{"compound": "Zr₃Te₂S₄", "space_group": "P3̄m1, No. 164", "method": "r2SCAN", "bulk elastic modulus [GPa]": 24}
{"compound": "Na₂Ca₃Si₃O₁₀", "space_group": "C2/c, No. 15", "method": "r2SCAN", "bulk elastic modulus [GPa]": 81}